Computed values

amorphous In-Ga-Zn oxide (In:Ga:Zn = 3:1:1), O atom (neighbours In at 2.04 Å (which has 5 O), In at 2.11 Å (5 O), In at 2.15 Å (6 O); 2.53 Å from the defect) at an O vacancy holding two H (charge 0; as two H on metals; the missing O was bonded to 3 In and 1 Ga; nearest metals Ga at 1.8 Å, In at 2.3 Å, In at 2.7 Å, In at 2.7 Å and In at 3.4 Å) by HSE06 on r²SCAN geometries (remark: such values missed their lab check; a learned potential made the glass) => oxygen-17 quadrupolar coupling C_Q 5.98 MHz, asymmetry parameter η of the electric field gradient tensor 0.35